[PBEsol (partly with r2SCAN force constants) + T-matrix and Boltzmann transport] AlN, substitutional Se impurity at the N site, defects of charge +1 at 1 × 10²⁰ cm⁻³, no scattering by free electrons or holes (remark: the same calculation in r2SCAN missed its lab check on dopants that give free carriers): mean phonon-defect scattering rate from the mass change alone (2 THz) = 0.96 ns⁻¹, mean phonon-defect scattering rate from the mass change alone (3 THz) = 6.9 ns⁻¹, mean phonon-defect scattering rate from the mass change alone (4 THz) = 40 ns⁻¹, mean phonon-defect scattering rate from the mass change alone (6 THz) = 160 ns⁻¹, mean phonon-defect scattering rate from the mass change alone (8 THz) = 61 ns⁻¹, mean phonon-defect scattering rate from the mass change alone (12 THz) = 100 ns⁻¹
[r2SCAN on r2SCAN+rVV10 geometries] a free-standing (001) film of 6 cation layers cut from polar orthorhombic (Pca21) ZrO2, polar axis c, at -3% biaxial strain, bare, faces named by its polarization as cut (remark: not checked against measurements; the film left that phase as it relaxed, and what it became depends on the search): excess energy per surface area (mean of both faces, relative to the equally strained crystal) = 1.270 J/m², energy relative to the bulk monoclinic (P21/c) phase without strain = 487.9 meV per cation, vacuum level at the polarization's positive face minus that at its negative face = 0.00 eV
[harmonic transition-state theory on r2SCAN+rVV10//rev-vdW-DF2] *CH3CCHC(CH2)O → *CH3CCHC(CH)O + *H over Mo(321) (remark: the same calculation in rev-vdW-DF2 missed its lab check on barriers): log10 of the forward rate constant in s⁻¹ (200 °C) = 5.7, log10 of the forward rate constant in s⁻¹ (300 °C) = 7.0, log10 of the forward rate constant in s⁻¹ (400 °C) = 7.9, log10 of the backward rate constant in s⁻¹ (300 °C, per site at unit coverages) = 1.9
[LDA] Be-doped rock-salt MgO (1 Be replacing Mg in 16 formula units), (001) film clamped to the lattice of TiN, space group Cm, pseudocubic axes a ≤ b, single domain at 0 K and fixed strain (remark: the same calculation in r2SCAN+rVV10 missed its lab check; r2SCAN+rVV10 misses the rise in permittivity seen in real (Be,Mg)O films): mean static permittivity = 10.1, static permittivity normal to the film = 9.50, static permittivity along a = 10.4, static permittivity along b = 10.4, static permittivity along c = 9.50
[PBEsol] W in Im-3m, B atoms dispersed at random in the lattice interstices, defect-to-lattice-site ratio 6.0:100: shortest distance from B to the nearest B = 3.09 Å, shortest distance from B to the nearest W = 1.98 Å, shortest distance from W to the nearest W = 2.51 Å
[PBEsol on rescaled r2SCAN geometries] ZrN in Fm-3m, free-standing 0.63 nm diameter [100] nanowire, 12 atoms per repeat, as Zr6N6: density of states at the Fermi level = 0.375 states/(eV atom)
[r2SCAN+rVV10//rev-vdW-DF2] CH2NH2* → CH2* + NH2* on Si-terminated NbSi2(10-12) (remark: not checked against measurements): reaction energy (each species adsorbed separately) = -1.10 eV
[r²SCAN] Si in Fd-3m, under (001)[110] shear, all other stress components relaxed: stiffness of the softest long-wavelength acoustic wave (at 24.5% shear strain) = 17.4 GPa